Relaxed structures from a DFT study of Pd on Al's site in GaAlAs2 (P-4m2)

They can include metastable forms and reference structures, such as a clean host or a free molecule. Learned potentials proposed many of the starting structures, and made any amorphous part.

A periodic cell (Al11As24Ga12Pd, charge -1), relaxed in r2SCAN:
48
Lattice="-4.0142 -8.0284 -5.6691 4.0142 -8.0284 5.6691 -8.0284 4.0142 5.6691" pbc="T T T"
Al -5.977 -6.016 -2.904
Pd -2.006 -5.996 -2.831
As -2.042 -11.979 -1.476
As -5.98 -4.033 -1.465
As -5.998 -7.994 -1.422
As -1.913 -7.915 -1.363
As -2.083 -4.109 -1.312
Ga -7.975 -4.026 -0.066
Ga -0.058 -12.053 -0.042
Ga -4.016 -12.028 -0.005
Ga -3.963 -7.975 0
Ga -0.04 -4.005 0.025
Ga 0.037 -8.041 0.059
Ga -4.05 -3.968 0.068
As 0.017 -14.001 1.378
As 0.002 -10.076 1.421
As -4.005 -10.018 1.408
As -8.019 -6.018 1.4
As -8.034 -2.116 1.403
As 0.001 -1.952 1.42
As -4.03 -5.998 1.466
As 0.009 -6.017 1.456
As -4.021 -1.954 1.471
Al 1.991 -10.154 2.848
Al -6.014 -10.04 2.824
Al -1.997 -10.042 2.828
Al 2.01 -6.015 2.837
Al -10.02 -5.9 2.812
Al -6.066 -2.017 2.821
Al -6.039 -6.032 2.858
Al -2.008 -6.015 2.852
Al -1.993 -1.975 2.851
As -6.015 -12.06 4.217
As 2.013 -8.069 4.223
As -6.039 -8.046 4.246
As -2.017 -8.037 4.241
As -6.022 -4.019 4.257
As -2.015 -4.002 4.251
As -6.057 -0.009 4.25
Ga -8.019 -11.984 5.653
Ga -4.026 -8.123 5.681
Ga 0.005 -8.025 5.655
Ga -4.025 -4.042 5.68
Ga -4.02 -0.005 5.65
As -4.037 -6.081 7.086
As -0.008 -6.017 7.078
As -4.014 -2.018 7.086
Al -2.024 -6.041 8.489

A periodic cell (Al11As24Ga12Pd, charge +1), relaxed in r2SCAN:
48
Lattice="-4.0142 -8.0284 -5.6691 4.0142 -8.0284 5.6691 -8.0284 4.0142 5.6691" pbc="T T T"
Ga -4.018 -8.022 -5.643
Al -6.174 -6.028 -2.812
As -6.04 -8.055 -1.45
As -2.008 -7.989 -1.525
As -2.023 -4.104 -1.52
As -2.014 -12.055 -1.413
As -6.063 -4.002 -1.417
Ga -4.018 -8.013 -0.061
Ga -4.02 -4.076 -0.061
Ga -0.007 -12.056 0.026
Ga -8.035 -4.014 0.068
As -4.024 -10.033 1.378
As -0.051 -10.026 1.395
As -7.982 -6.055 1.431
As -4.016 -6.048 1.407
As -0.015 -6.041 1.403
As -3.921 -2.042 1.355
As 0.014 -2.043 1.367
As -0.14 -14.052 1.538
As -7.882 -2.016 1.551
Pd -10.032 -2.022 2.637
Al -6.003 -10.035 2.847
Al -2.045 -10.031 2.823
Al -10.016 -6.054 2.76
Al -2.015 -6.04 2.823
Al -5.848 -2.044 2.842
Al -1.963 -2.033 2.804
Al -5.994 -6.057 2.866
As -2.007 -4.029 4.222
As -5.973 -0.025 4.242
As -6.014 -12.026 4.294
As -6.009 -8.062 4.302
As -2.023 -8.046 4.256
As 1.996 -8.036 4.264
As -5.979 -4.04 4.252
Ga -8.031 -3.994 5.594
Ga -8.023 -0.06 5.583
Ga -4.005 -8.043 5.731
Ga -0.015 -8.036 5.665
Ga -3.987 -4.026 5.676
Ga -0.02 -4.025 5.653
Ga -3.989 -0.04 5.688
As -4.016 -6.018 7.118
As -0.086 -6.026 7.079
As -4 -2.034 7.112
Al -6.054 -6.016 8.443
Al -2.035 -6.017 8.549
Al -6.03 -2.021 8.472

A periodic cell (Al11As24Ga12Pd, charge +1, atomic moments summing to 1.3 μB), relaxed in r2SCAN:
48
Lattice="-4.0142 -8.0284 -5.6691 4.0142 -8.0284 5.6691 -8.0284 4.0142 5.6691" pbc="T T T"
Al -6.014 -6.022 -2.828
Pd -2.001 -6.015 -2.816
As -2.007 -12.026 -1.417
As -6.026 -8.024 -1.421
As -2.013 -8.004 -1.38
As -6.023 -4.006 -1.423
As -2.021 -4.036 -1.371
Ga -4.038 -8.016 0.019
Ga -8.039 -4.024 -0.021
Ga -4.042 -4.021 0.021
As 0.016 -14.048 1.423
As -4.009 -10.044 1.416
As -0.006 -10.047 1.42
As -8.027 -6.016 1.412
As -4.024 -6.019 1.445
As 0 -6.019 1.446
As -8.041 -2.009 1.416
As -4.022 -1.996 1.429
As -0.018 -1.992 1.421
Al -6.02 -10.03 2.82
Al -2.008 -10.032 2.833
Al -10.035 -5.995 2.797
Al -6.035 -6.013 2.842
Al -2.012 -6.013 2.845
Al -6.035 -2.011 2.846
Al -2.017 -2.004 2.844
As -6.019 -12.042 4.226
As -6.019 -8.031 4.234
As -2.002 -8.032 4.244
As -2.011 -4.01 4.248
As -6.021 0.006 4.244
As 2.009 -8.043 4.254
As -6.024 -4.014 4.254
Ga -8.013 -8.016 5.649
Ga -4.018 -8.023 5.645
Ga 0 -8.032 5.667
Ga -8.014 -3.999 5.679
Ga -4.014 -4.014 5.668
Ga -0.003 -4.012 5.662
Ga -8.01 -0.013 5.674
Ga -4.018 -0.004 5.663
As -4.002 -6.032 7.083
As 0.013 -6.022 7.08
As -4.013 -2.009 7.086
Al -6.013 -6.048 8.467
Al -1.996 -6.028 8.492
Al -6.012 -2.004 8.491
Ga -3.997 -4.025 11.314

A periodic cell (Al11As24Ga12Pd, charge +3), relaxed in r2SCAN:
48
Lattice="-4.0142 -8.0284 -5.6691 4.0142 -8.0284 5.6691 -8.0284 4.0142 5.6691" pbc="T T T"
Al -6.014 -6.01 -2.769
Pd -1.992 -6.014 -2.743
As -2 -12.056 -1.384
As -2.022 -8.089 -1.437
As -6.034 -8.035 -1.428
As -6.056 -3.972 -1.395
As -2.045 -3.964 -1.419
Ga -4.057 -8.016 -0.002
Ga -8.093 -4.061 -0.016
Ga -4.07 -4.02 0.013
As -4.009 -10.032 1.406
As -0.018 -10.021 1.449
As -8.034 -6.038 1.403
As -4.012 -6.022 1.418
As -0.017 -6.035 1.433
As -8.122 -2.004 1.432
As -4.063 -1.995 1.423
As -0.047 -2.013 1.416
As 0.09 -14.025 1.465
Al -6.027 -10.013 2.804
Al -2.034 -10.005 2.845
Al -10.048 -6.09 2.763
Al -6.031 -6.011 2.811
Al -2.021 -6.015 2.846
Al -2.046 -2.02 2.839
Al -6.059 -2.019 2.888
As -6.031 -12.023 4.218
As -6.016 -8.017 4.227
As -2.007 -4.013 4.246
As -6.028 0.014 4.244
As -2.022 -8.023 4.278
As 2.006 -7.996 4.304
As -6.021 -4.034 4.253
Ga -7.983 -7.959 5.651
Ga -4.051 -7.968 5.655
Ga -0.014 -8.019 5.683
Ga -8.015 -4.003 5.652
Ga -4.001 -4.005 5.656
Ga -0.006 -4.006 5.664
Ga -8.013 -0.036 5.655
Ga -4.022 -0.025 5.653
Ga -7.988 3.979 5.658
As -3.994 -6.002 7.097
As 0.039 -6.007 7.087
As -4.019 -2.01 7.08
Al -6.007 -5.95 8.461
Al -1.979 -6.02 8.495
Al -6.014 -2.004 8.476

A periodic cell (Al11As24Ga12Pd, charge -3), relaxed in r2SCAN:
48
Lattice="-4.0142 -8.0284 -5.6691 4.0142 -8.0284 5.6691 -8.0284 4.0142 5.6691" pbc="T T T"
Al -5.953 -6.029 -2.893
Al -1.994 -9.976 -2.756
As -2.022 -12.045 -1.445
As -5.986 -8.006 -1.396
As -1.985 -7.994 -1.407
As -5.957 -4.045 -1.435
As -1.972 -4.047 -1.42
Ga -0.03 -16.008 0.026
Ga -4.006 -12.06 0.016
Ga -0.031 -12.128 0.026
Ga -3.929 -8.06 0.013
Ga -0.048 -8.082 0.015
Ga -8.017 -7.999 0.004
Ga -7.955 -3.959 0.018
Ga -3.92 -3.976 -0.01
Ga -0.046 -3.942 0.015
As 0.058 -14.071 1.433
As 0.026 -10.098 1.437
As -8.023 -6 1.446
As -3.996 -6.013 1.425
As 0.021 -6.007 1.388
As -8.026 -2.005 1.433
As -4.019 -10.069 1.463
As -3.986 -1.975 1.459
As 0.038 -1.958 1.468
Al -1.974 -10.069 2.839
Al -6 -6.025 2.846
Al -1.972 -6.01 2.812
Al 1.989 -6.02 2.83
Pd -10.006 -2.011 2.829
Al -6.04 -1.984 2.801
Al -6.02 -10.058 2.875
Al 1.999 -10.096 2.895
Al -1.974 -1.969 2.854
As -1.977 -8.019 4.207
As 2.005 -8.035 4.208
As -6.038 -4.002 4.246
As -6.014 -12.061 4.28
As -6.015 -8.033 4.261
As -2.004 -4.007 4.25
As -6.031 0.007 4.264
Ga -3.966 -8.091 5.682
Ga 0.019 -8.028 5.662
Ga -4.032 -4.026 5.675
As -4.03 -6.039 7.095
As -0.013 -6.037 7.111
As -4.008 -2.003 7.099
Al -2.027 -6.019 8.517

A periodic cell (Al11As24Ga12Pd, charge -2, atomic moments summing to 0.7 μB), relaxed in r2SCAN:
48
Lattice="-4.0142 -8.0284 -5.6691 4.0142 -8.0284 5.6691 -8.0284 4.0142 5.6691" pbc="T T T"
Al -5.996 -6.031 -2.893
Al -1.999 -9.945 -2.803
As -2.032 -12.016 -1.454
As -6.011 -8.007 -1.406
As -1.993 -7.95 -1.384
As -2.006 -4.09 -1.368
As -5.98 -4.043 -1.447
Ga -0.029 -16.021 0.003
Ga -0.043 -12.104 0.001
Ga -0.031 -8.06 0.026
Ga -8.037 -8.015 0.001
Ga -3.975 -8.027 0.016
Ga -7.972 -3.978 -0.011
Ga -3.982 -3.986 0.018
Ga -0.032 -3.982 0.026
As -0.007 -14.064 1.405
As -4.022 -10.05 1.442
As 0.005 -10.088 1.422
As -8.027 -6.003 1.426
As -4.025 -6.01 1.446
As 0.009 -6.019 1.424
As -8.01 -2.032 1.417
As 0.018 -1.967 1.444
As -3.994 -1.978 1.453
Al -1.991 -10.059 2.834
Al -1.997 -6.013 2.828
Al 1.993 -6.024 2.837
Pd -10.036 -1.998 2.812
Al -6.039 -1.999 2.804
Al -6.026 -10.058 2.855
Al 1.991 -10.136 2.863
Al -6.028 -6.031 2.857
Al -1.985 -1.977 2.852
As 2.001 -8.065 4.209
As -1.994 -8.026 4.215
As -6.046 -4.008 4.248
As -6.022 -12.065 4.259
As -6.03 -8.045 4.255
As -2.021 -4.007 4.25
As -6.043 -0.004 4.254
Ga -3.988 -8.1 5.67
Ga 0.008 -8.032 5.658
Ga -4.044 -4.034 5.676
Ga -0.007 -4.016 5.671
As -4.037 -6.06 7.085
As -0.028 -6.03 7.089
As -4.018 -2.013 7.096
Al -2.034 -6.031 8.505

A periodic cell (Al11As24Ga12Pd, atomic moments summing to 0.6 μB), relaxed in r2SCAN:
48
Lattice="-4.0142 -8.0284 -5.6691 4.0142 -8.0284 5.6691 -8.0284 4.0142 5.6691" pbc="T T T"
Al -5.987 -6.011 -2.878
Pd -2.115 -6.043 -2.819
As -2.042 -11.988 -1.47
As -5.995 -8.002 -1.428
As -6.007 -4.017 -1.427
As -1.923 -7.953 -1.33
As -1.979 -4.097 -1.342
Ga -0.047 -12.034 -0.067
Ga -8.013 -8.024 -0.012
Ga -3.987 -8.002 0.015
Ga -8.03 -4.01 -0.022
Ga -4.014 -4.013 0.024
Ga 0.026 -4.006 0.042
Ga 0.049 -8.04 0.07
As -0.012 -14.015 1.324
As 0.003 -10.085 1.427
As -4.001 -10.037 1.415
As -8.023 -6.009 1.411
As -4.029 -1.99 1.439
As -0.008 -1.951 1.42
As -4.02 -6.012 1.454
As 0.015 -6.019 1.462
As -8.089 -2.036 1.455
Al -6.014 -10.032 2.819
Al -1.998 -10.041 2.836
Al -6.031 -6.016 2.847
Al -10.029 -5.921 2.809
Al -6.062 -2.015 2.845
Al -2.008 -1.988 2.844
Al -2.007 -6.018 2.855
As -6.022 -12.049 4.218
As 1.989 -8.073 4.215
As -6.034 -8.033 4.233
As -2.013 -4.004 4.247
As -2.022 -8.039 4.251
As -6.018 -4.018 4.264
As -6.017 0.002 4.253
Ga -4.039 -8.068 5.673
Ga -0.004 -8.033 5.66
Ga -4.013 -4.023 5.674
Ga -0.003 -4.005 5.658
As -4.012 -6.05 7.082
As 0.004 -6.02 7.074
As -4.008 -2.007 7.084
Al -6.013 -6.121 8.486
Al -2.001 -6.035 8.489
Al -6.009 -2.002 8.5
Ga -4.032 -3.994 11.286

A periodic cell (Al11As24Ga12Pd, atomic moments summing to 1.9 μB), relaxed in r2SCAN:
48
Lattice="-4.0142 -8.0284 -5.6691 4.0142 -8.0284 5.6691 -8.0284 4.0142 5.6691" pbc="T T T"
Al -6.008 -6.02 -2.827
Pd -2 -6.014 -2.811
As -2.007 -12.047 -1.42
As -2.014 -8.053 -1.411
As -6.022 -8.025 -1.42
As -6.021 -4.009 -1.418
As -2.011 -3.986 -1.403
Ga -4.015 -8.034 0.007
Ga -0.01 -8.036 -0.005
Ga -12.035 -4.014 -0.003
Ga -8.037 -4.016 -0.001
Ga -4.014 -4.005 0.006
Ga -0.004 -4.008 0.001
As 0.017 -14.052 1.423
As -4.014 -10.046 1.426
As 0 -10.047 1.427
As -8.031 -6.023 1.415
As -4.014 -6.02 1.42
As -0.001 -6.023 1.417
As -8.037 -2.004 1.411
As -4.023 -1.994 1.432
As -0.007 -1.995 1.427
Al -6.023 -10.035 2.834
Al -2.006 -10.037 2.838
Al -10.035 -6.024 2.824
Al -6.024 -6.016 2.829
Al -2.005 -6.014 2.83
Al -6.039 -2.007 2.846
Al -2.011 -2 2.842
As -6.024 -12.045 4.237
As -6.022 -8.024 4.235
As -2.003 -8.025 4.238
As -6.026 -4.018 4.247
As -2.008 -4.011 4.243
As -6.028 0.006 4.246
As 2.007 -8.025 4.251
Ga -8.018 -8.03 5.668
Ga -4.016 -8.027 5.658
Ga -0.001 -8.028 5.67
Ga -4.015 -4.012 5.667
Ga -0.001 -4.015 5.667
Ga -4.018 -0.001 5.663
As -4.009 -6.022 7.082
As 0.008 -6.022 7.087
As -4.014 -2.007 7.088
Al -6.015 -6.018 8.493
Al -2.003 -6.023 8.499
Al -6.024 -2.007 8.492

A periodic cell (Al11As24Ga12Pd, charge +2, atomic moments summing to 0.6 μB), relaxed in r2SCAN:
48
Lattice="-4.0142 -8.0284 -5.6691 4.0142 -8.0284 5.6691 -8.0284 4.0142 5.6691" pbc="T T T"
Al -6.074 -6.026 -2.806
As -6.03 -8.052 -1.451
As -2 -8.07 -1.467
As -2.023 -4.021 -1.457
As -2.004 -12.065 -1.408
As -6.053 -3.996 -1.411
Ga -4.036 -8.027 -0.038
Ga -8.064 -4.048 0.013
Ga -4.043 -4.047 -0.023
As -4.01 -10.043 1.387
As -0.027 -10.047 1.419
As -8.005 -6.059 1.401
As -0.012 -6.051 1.414
As -4.011 -6.044 1.401
As -3.995 -2.022 1.395
As -0.011 -2.033 1.386
As -0.012 -14.049 1.48
As -8.011 -2.022 1.482
Al -6.01 -10.033 2.818
Al -2.034 -10.025 2.831
Al -10.025 -6.083 2.753
Al -6.011 -6.042 2.827
Al -2.017 -6.037 2.827
Pd -10.029 -2.021 2.837
Al -2 -2.037 2.816
Al -5.968 -2.043 2.861
As -6.02 -12.035 4.244
As -5.998 -4.051 4.249
As -2.002 -4.033 4.227
As -6 -0.014 4.238
As -6.008 -8.047 4.254
As -2.019 -8.042 4.263
As 2 -8.025 4.277
Ga -8.011 -4.02 5.631
Ga -0.009 -4.024 5.65
Ga -8.011 -0.056 5.623
Ga -8.006 -8.016 5.657
Ga -4.029 -8.015 5.684
Ga -0.013 -8.035 5.672
Ga -3.989 -4.021 5.658
Ga -4 -0.048 5.656
Ga -8.008 3.991 5.661
As -3.998 -6.019 7.096
As -0.012 -6.023 7.078
As -4.005 -2.032 7.091
Al -6.022 -5.987 8.445
Al -2 -6.03 8.512
Al -6.018 -2.021 8.467

A periodic cell (Al23As48Ga24Pd, charge +2, atomic moments summing to 0.6 μB), relaxed in r2SCAN:
96
Lattice="8.0284 0 -11.3381 4.0142 12.0426 -5.6691 8.0284 4.0142 11.3381" pbc="T T T"
As 10.023 8.024 -12.759
As 10.028 12.032 -12.767
As 14.078 12.027 -12.796
Ga 12.029 8.03 -11.357
Ga 12.027 12.08 -11.365
Ga 8.036 4.051 -11.347
As 12.064 10.042 -9.951
As 8.06 2.029 -9.901
As 8.007 6.041 -9.93
As 12.042 6.018 -9.915
As 8.023 10.047 -9.924
As 16.055 14.058 -9.916
Al 6.021 2.015 -8.464
Pd 10.052 2.006 -8.492
Al 10.014 6.045 -8.544
Al 10.033 10.046 -8.535
Al 14.053 10.036 -8.516
Al 14.049 14.044 -8.498
As 5.997 4.031 -7.092
As 9.975 4.017 -7.116
As 6.011 8.029 -7.094
As 10.037 8.03 -7.104
As 14.05 8.031 -7.104
As 6.026 12.038 -7.109
As 10.06 12.038 -7.103
As 14.057 12.035 -7.1
Ga 7.97 4.02 -5.658
Ga 12.039 3.987 -5.699
Ga 8.02 8.023 -5.69
Ga 12.046 8.03 -5.69
Ga 4.055 12.026 -5.66
Ga 8.028 11.995 -5.705
Ga 12.06 12.036 -5.675
Ga 16.053 12.036 -5.671
As 4.011 2.013 -4.255
As 8.034 2.015 -4.255
As 4.003 6.022 -4.252
As 12.026 6.018 -4.275
As 8.046 10.02 -4.258
As 12.051 10.028 -4.257
As 16.053 10.032 -4.256
As 12.021 14.046 -4.262
As 16.042 14.048 -4.256
As 8.023 6.023 -4.246
As 4.005 10.03 -4.247
Al 14.051 6.003 -2.853
Al 6.027 10.002 -2.874
Al 6.007 2.006 -2.84
Al 5.995 6.014 -2.836
Al 10.036 6.008 -2.842
Al 10.052 10.014 -2.843
Al 14.059 10.032 -2.839
Al 18.052 10.045 -2.846
Al 10.033 14.037 -2.808
Al 14.036 14.043 -2.84
Al 18.048 14.04 -2.843
As 1.992 4.012 -1.438
As 6.005 3.996 -1.403
As 10.032 4.011 -1.423
As 14.061 4.023 -1.405
As 6.02 8.016 -1.415
As 10.036 8.014 -1.426
As 14.037 8.01 -1.426
As 10.052 12.022 -1.426
As 14.043 12.039 -1.43
Ga 3.962 4.026 0.006
Ga 8.025 4.013 -0.002
Ga 12.042 4.009 -0.003
Ga 8.032 8.015 -0.01
Ga 12.038 8.028 -0.004
Ga 12.058 12.044 0.005
Ga 8.07 12.057 -0.001
Ga 16.042 12.065 -0.014
As 3.989 1.951 1.403
As 8.047 6.016 1.417
As 12.066 6.023 1.408
As 8.024 10.03 1.4
As 12.035 10.037 1.408
As 12.037 14.059 1.411
Al 6.035 6.028 2.824
Al 10.052 6.019 2.838
Al 10.035 10.043 2.822
Al 14.031 10.044 2.824
Al 10.052 14.047 2.84
Al 14.044 14.039 2.82
As 6.013 4.017 4.235
As 10.031 4.008 4.237
As 10.023 8.034 4.234
As 10.027 12.042 4.244
Ga 8.033 4.021 5.662
Ga 12.026 4.02 5.664
Ga 8.022 8.033 5.659
Ga 12.015 8.036 5.667
Ga 12.032 12.034 5.659
As 8.023 6.027 7.078
Al 10.028 6.018 8.488

A periodic cell (Al23As48Ga24Pd, charge -1, atomic moments summing to 1.3 μB), relaxed in r2SCAN:
96
Lattice="8.0284 0 -11.3381 4.0142 12.0426 -5.6691 8.0284 4.0142 11.3381" pbc="T T T"
Al 10.055 10.042 -14.16
Al 10.034 6.006 -14.138
As 10.035 12.053 -12.756
As 14.07 12.098 -12.798
As 10.037 8.03 -12.745
Ga 12.081 12.051 -11.374
Ga 8.006 0.047 -11.302
Ga 8.028 8.024 -11.322
Ga 12.051 8.02 -11.329
Ga 8.037 12.044 -11.326
As 7.919 2.02 -9.871
As 8.019 6.012 -9.913
As 12.033 6.007 -9.915
As 8.023 10.037 -9.902
As 12.051 10.037 -9.925
As 16.06 14.043 -9.929
Pd 10.032 2.001 -8.64
Al 6.019 6.019 -8.493
Al 10.026 5.983 -8.498
Al 10.047 10.028 -8.51
Al 14.057 10.029 -8.511
Al 6.021 10.056 -8.472
As 10.022 3.95 -7.131
As 6.005 4.013 -7.082
As 6.021 8.033 -7.081
As 10.031 8.016 -7.099
As 14.046 8.026 -7.088
As 10.048 12.036 -7.104
As 14.065 12.038 -7.1
As 6.022 12.059 -7.048
Ga 4.011 4.019 -5.655
Ga 8.047 4.008 -5.697
Ga 12.01 3.996 -5.707
Ga 4.016 8.04 -5.653
Ga 8.033 8.036 -5.663
Ga 12.032 8.019 -5.673
Ga 12.054 12.045 -5.686
Ga 16.063 12.037 -5.662
Ga 8.057 12.079 -5.642
As 8.028 2.003 -4.262
As 8.026 6.019 -4.257
As 12.037 6.008 -4.261
As 12.04 10.038 -4.261
As 12.112 14.044 -4.255
As 16.09 14.054 -4.251
As 4.012 2.009 -4.232
As 4.004 6.026 -4.231
As 8.036 10.045 -4.249
As 16.06 10.03 -4.234
As 4.024 10.052 -4.24
Al 10.037 2.003 -2.853
Al 2.008 2.009 -2.806
Al 6.034 2.007 -2.837
Al 6.026 6.024 -2.836
Al 10.033 6.021 -2.847
Al 14.035 6.02 -2.837
Al 10.039 10.042 -2.837
Al 14.039 10.042 -2.84
Al 6.033 10.067 -2.827
Al 10.117 14.042 -2.842
Al 14.094 14.051 -2.833
As 1.999 4.003 -1.378
As 6.023 4.017 -1.426
As 10.034 4.011 -1.436
As 14.043 4.011 -1.43
As 6.022 8.036 -1.425
As 10.025 8.029 -1.43
As 14.031 8.036 -1.436
As 10.057 12.042 -1.414
As 14.056 12.045 -1.415
Ga 4.029 3.966 0.038
Ga 8.03 4.006 -0.008
Ga 12.036 4.02 -0.011
Ga 8.021 8.022 0.001
Ga 12.028 8.025 -0.008
Ga 16.019 7.994 0.027
Ga 8.016 12.042 -0.029
Ga 12.05 12.038 0.014
As 7.997 6.011 1.42
As 11.971 6.021 1.417
As 8.037 10.034 1.417
As 12.042 10.026 1.429
As 12.05 14.052 1.435
As 4.12 1.992 1.472
Al 6.001 6.01 2.843
Al 9.991 6.019 2.841
Al 13.969 6.028 2.825
Al 10.034 10.033 2.84
Al 10.028 14.048 2.83
As 6.028 4.003 4.251
As 10.039 4.013 4.257
As 10.031 8.028 4.256
As 10.04 12.043 4.253
Ga 8.026 4.018 5.679
Ga 8.023 8.026 5.676
As 8.03 6.023 7.107

A periodic cell (Al23As48Ga24Pd, charge +1), relaxed in r2SCAN:
96
Lattice="8.0284 0 -11.3381 4.0142 12.0426 -5.6691 8.0284 4.0142 11.3381" pbc="T T T"
Al 10.042 10.048 -14.181
As 10.035 8.039 -12.77
As 10.044 12.062 -12.78
Ga 12.043 8.021 -11.361
Ga 12.09 12.088 -11.425
As 12.074 10.055 -9.977
As 8.028 2.118 -9.863
As 12.031 6.003 -9.928
As 7.998 6.064 -9.943
As 8.026 10.057 -9.932
As 16.068 14.043 -9.931
Al 10.003 6.06 -8.552
Al 10.053 10.045 -8.557
Pd 10.057 2.027 -8.498
Al 14.054 10.031 -8.524
Al 14.056 14.042 -8.522
As 5.979 4.045 -7.082
As 9.914 4.049 -7.147
As 6.015 8.04 -7.102
As 10.041 8.043 -7.116
As 14.044 8.02 -7.115
As 10.068 12.031 -7.122
As 14.065 12.035 -7.111
As 6.039 12.053 -7.086
Ga 7.964 4.04 -5.661
Ga 12 3.958 -5.747
Ga 8.028 8.008 -5.701
Ga 12.044 8.014 -5.695
Ga 8.068 11.975 -5.7
Ga 12.064 12.026 -5.689
Ga 16.064 12.041 -5.676
As 4.007 2.014 -4.255
As 8.038 2.01 -4.278
As 12.022 5.983 -4.299
As 8.062 9.993 -4.27
As 12.055 10.017 -4.27
As 16.059 10.031 -4.259
As 12.057 14.033 -4.273
As 16.064 14.052 -4.26
As 4 6.036 -4.247
As 8.014 6.03 -4.235
As 4.03 10.05 -4.241
Al 6.022 1.999 -2.856
Al 10.038 6.003 -2.851
Al 14.04 6.003 -2.861
Al 6.061 9.992 -2.871
Al 14.055 10.039 -2.852
Al 5.994 5.998 -2.824
Al 10.061 10.011 -2.85
Al 18.056 10.042 -2.834
Al 10.077 14.006 -2.823
Al 14.058 14.053 -2.848
As 14.024 8.02 -1.452
As 6.143 12.023 -1.493
As 1.991 4.011 -1.421
As 5.995 3.978 -1.399
As 10.042 4.002 -1.436
As 14.087 4.038 -1.389
As 6.03 8.01 -1.423
As 10.04 8.01 -1.438
As 10.079 12.008 -1.423
As 14.052 12.047 -1.441
Ga 3.959 3.958 0.046
Ga 8.028 3.999 -0.014
Ga 12.051 4.017 -0.007
Ga 8.039 8.006 -0.011
Ga 12.035 8.029 -0.01
Ga 16.031 8.086 -0.022
Ga 8.098 12.018 0.005
Ga 12.072 12.043 0.006
Ga 16.051 12.078 -0.026
Ga 0.067 0.047 0.062
As 8.029 6.003 1.409
As 12.036 6.026 1.406
As 8.038 10.007 1.415
As 12.04 10.034 1.411
As 12.049 14.059 1.412
As 4.034 1.878 1.454
Al 6.016 6.011 2.815
Al 10.031 6.026 2.83
Al 10.044 10.043 2.831
Al 14.034 10.051 2.826
Al 10.057 14.069 2.84
Al 14.052 14.064 2.829
Al 14.018 6.061 2.856
As 6.008 3.996 4.216
As 10.032 4.016 4.232
As 10.021 8.035 4.238
As 10.038 12.053 4.239
Ga 8.021 4.015 5.651
Ga 12.042 4.031 5.653
Ga 8.015 8.028 5.656
Ga 12.008 8.043 5.678
Ga 12.041 12.059 5.663
As 8.021 6.018 7.074
Al 10.026 6.023 8.496

A periodic cell (Al23As48Ga24Pd, charge -3), relaxed in r2SCAN:
96
Lattice="8.0284 0 -11.3381 4.0142 12.0426 -5.6691 8.0284 4.0142 11.3381" pbc="T T T"
Al 10.069 10.041 -14.162
As 10.07 12.054 -12.762
As 14.053 12.065 -12.796
As 10.05 8.024 -12.745
Ga 12.129 12.001 -11.363
Ga 8.042 8.007 -11.313
Ga 12.06 7.995 -11.3
Ga 8.066 12.044 -11.346
As 16.046 14.039 -9.957
As 8.056 2.004 -9.893
As 8.049 5.998 -9.904
As 12.025 5.981 -9.906
As 8.033 10.037 -9.912
As 12.043 10.006 -9.896
Pd 10.036 2.002 -8.511
Al 6.043 6.019 -8.495
Al 10.053 10.036 -8.498
Al 14.056 10.012 -8.497
Al 6.026 10.054 -8.486
Al 10.039 5.991 -8.438
As 6.056 4.005 -7.095
As 10.038 3.981 -7.127
As 6.038 8.035 -7.078
As 14.043 8.017 -7.067
As 10.027 8.053 -7.084
As 6.028 12.046 -7.064
As 10.059 12.045 -7.126
As 14.066 12.04 -7.101
Ga 4.06 4.001 -5.666
Ga 11.965 4.047 -5.694
Ga 8.113 4.054 -5.695
Ga 12.021 8.034 -5.651
Ga 16.067 12.043 -5.669
Ga 12.046 12.064 -5.692
Ga 4.029 8.05 -5.648
Ga 8.046 8.062 -5.634
Ga 8.071 12.124 -5.649
As 8.048 2.006 -4.292
As 12.032 10.065 -4.258
As 16.091 14.06 -4.25
As 4.034 2 -4.232
As 4.02 6.019 -4.244
As 12.053 6.04 -4.221
As 8.024 6.052 -4.228
As 16.063 10.032 -4.24
As 4.036 10.059 -4.243
As 8.016 10.079 -4.242
As 12.076 14.049 -4.237
Al 6.075 2.009 -2.854
Al 10.037 2.006 -2.866
Al 2.023 2.006 -2.807
Al 2.018 6.003 -2.812
Al 6.038 6.023 -2.828
Al 10.034 6.048 -2.83
Al 14.04 6.039 -2.814
Al 6.028 10.064 -2.776
Al 10.019 10.058 -2.835
Al 14.033 10.052 -2.845
Al 14.081 14.05 -2.839
As 6.039 4.016 -1.451
As 14.037 3.995 -1.454
As 2.011 4.01 -1.394
As 10.034 4.018 -1.437
As 6.011 8.006 -1.415
As 10.016 8.049 -1.406
As 14.04 8.062 -1.433
As 14.059 12.048 -1.41
As 10.016 12.057 -1.418
Ga 4.052 3.936 0.025
Ga 8.027 3.997 -0.014
Ga 12.042 4.028 -0.021
Ga 16.027 4.082 0.021
Ga 8.005 8.021 0.019
Ga 12.035 8.027 -0.006
Ga 16.031 7.963 0.032
Ga 7.952 12.003 -0.03
Ga 12.024 12.041 -0.007
As 8.009 6 1.425
As 12.016 6.021 1.428
As 12.052 10.032 1.43
As 12.046 14.054 1.422
As 3.993 2.007 1.451
As 8.051 10.015 1.456
Al 5.993 2.008 2.783
Al 5.997 6.005 2.842
Al 10.016 6.015 2.834
Al 14.087 6.022 2.78
Al 10.003 14.044 2.801
Al 10.048 10.02 2.856
As 5.997 4.001 4.25
As 10.045 4.011 4.256
As 10.058 8.017 4.27
As 10.05 12.047 4.251
Ga 8.007 4.019 5.657
Ga 8.034 8.014 5.68
As 8.034 6.014 7.113
